Computed values

## gold bismuth antimonide AuBi2Sb in R-3m, (11-20) facet, t_film = 10.7 Å
rMS-RPBEl results
E_vac − EF: 4.2 eV

## MgAl2GeN4 (100) in I-42m, t_film = 6.8 Å
LDA results
E_vac − EF: 6.1 eV

## rhodium molybdenum oxide Rh2MoO6 in P42/mnm, (001) facet, t_film = 4.5 Å
LDA results
E_vac − EF: 5.0 eV

## niobium telluride Nb5Te in Cmmm, (010) facet, t_film = 20.6 Å
r2SCAN results
E_vac − EF: 4.9 eV